First-principles data

Calculations on the band of the antisymmetric stretch of H bonded to B and Si (mixed with the symmetric stretch of H bonded to B and Si; one mode per cell) at the reacting site after the step B2H6(g) → BH3* + BH3(g) (at the two atoms of one dimer (bare Si and bare Si)) on otherwise H-terminated Si(001)-2×1 (computational cell 2.4 nm² in area) with PBEsol (remark: not checked against measurements; the product may have lower forms; rough, from few k-points) yield an in-plane infrared intensity I<sub>x</sub> + I<sub>y</sub> per cell of 84 km/mol.
Calculations on the band of the bend of OH bonded to Hf and Si (one mode per cell) at the reacting site before the step O-HfCl3* + H2O → O-HfCl2(OH)* + HCl (earlier: HfCl4 binds at O-H and loses Cl as HCl) on (101) surface of α-cristobalite SiO<sub>2</sub> with 4.9 Q³ silanols/nm² (computational cell 1.6 nm² in area) with rev-vdW-DF2 (remark: not checked against measurements) yield an IR band intensity per simulation cell (electric field along the surface normal) of 100 km/mol.